DFT results

According to DFT-PBEsol, Ti$_{2}$Ni$_{2}$GeSi [Pmc2$_{1}$] has a cell volume per atom of 13.1 A^3/atom.

According to SevenNet-0 (machine-learned potential), Ca2Hf3ZrIr4 [C222] has a formation enthalpy of -0.68 eV per atom.

According to DFT-r2SCAN, Zr$_\text{Nb}$ in NbAu$_{2}$ [P6/mmm] (on 1 of 9 sublattice sites) has a lattice constant a of 4.671 Å, a length of lattice vector c of 2.752 Å, a mean dopant-site bond length (CN = 14) of 3.007 Å and an atomic volume change ΔΩ/Ω$_{0}$ of 0.720 %.

At the DFT-HSE06 level, Pb substituting for Ga (site 5 of 7) in Ga7As3Sb4 [Cm] (1 in 21) shows an energy of substitution of 1.64 eV.

According to GAM, a (110)-oriented Nb$_{5}$IrRh$_{4}$ surface [P4/mmm] (d$_{slab}$ = 6.0 Å) (remark: doubtful: it includes the strain energy of another functional's geometry) has a surface formation energy of 2.68 J/m².

At the PBEsol+D3(BJ) level, a neutral P vacancy (site 1 of 6) in In2GaAl3P6 [P3m1] (36-atom cell) (remark: doubtful) shows a net spin magnetic moment per cell of 0.053 μ_B and a maximum site-projected spin moment of 0.004 μ_B.

At the DFT-PBEsol level, the (100) surface of SrV3O8 [C2/m] (8.6 Å film) shows a magnetization M of 0.08 μ_B/atom.

According to DFT-PBEsol, Hf$_{4}$TeSe$_{3}$ [C2] has a formation enthalpy of -1.09 eV per atom.

According to DFT-PBEsol, a (100)-oriented HfWO$_{4}$ surface [P4/nmm] (d$_{slab}$ = 5.3 Å) (remark: doubtful: the cells may differ in a second way, such as a distortion that only some of them made, so their differences needn't come from the stated change) has a near-Fermi-level density of states (DOS, window half-width ≈ 0.2 eV) of 0.578 states/eV per atom.

At the r2SCAN+D4+SOC level, a neutral Se vacancy (site 4 of 6) in Hg4SiSe6 [Cc] (44-atom cell, from the pure elements) (remark: doubtful: it includes the strain energy of another functional's geometry) shows an E$_{form}$ of 1.35 eV.

At the DFT-PBEsol level, V$_\text{Ir}^{×}$ in SrMg$_{2}$Ir$_{4}$Si$_{4}$ [I$\bar{4}$2m] (33-atom supercell) shows an average nearest-neighbor outward relaxation at the defect site of 0.117 Å and a maximum atomic displacement in the host lattice of 0.415 Å.

According to PET-OMAD-S (machine-learned potential), P$_\text{Se}$ (site 1 of 3) in Nb$_{2}$W$_{2}$S$_{5}$Se$_{3}$ [Pm] (on 1 of 6 sublattice sites) (remark: doubtful: it includes the strain energy of another functional's geometry) has an energy of substitution of 1.51 eV.

At the DFT-r2SCAN level, Ni$_{2}$CuAl [Pmmm] shows a near-Fermi-level density of states (DOS, window half-width ≈ 0.2 eV) of 0.335 states/eV per atom and a mean Fermi velocity ⟨v$_{F}$⟩ of 5.862 10⁵ m/s.

At the PET-OMat-S (machine-learned potential) level, LaFeSn$_{3}$ [I4mm] shows an elastic stiffness constant C$_{44}$ of 22.84 GPa, a Hill-averaged Poisson ratio of 0.302, a longitudinal sound velocity v$_{l}$ (polycrystalline) of 3.814 km/s, a polycrystalline shear wave velocity of 2.030 km/s and a Debye temperature from elastic wave velocities of 232.2 K.

At the DFT-PBEsol level, K3ZrTa2O9 [P-3m1] shows a near-Fermi-level density of states (DOS, window half-width ≈ 0.4 eV) of 0.400 states/eV per atom.

According to DFT-PBEsol, V$_\text{Cr}^{×}$ (next to 8 Cr) in WCr$_{3}$ [Fm$\bar{3}$m] (32-atom supercell) (remark: doubtful) has a near-Fermi-level density of states (DOS, window half-width ≈ 0.4 eV) of 0.765 states/eV per atom.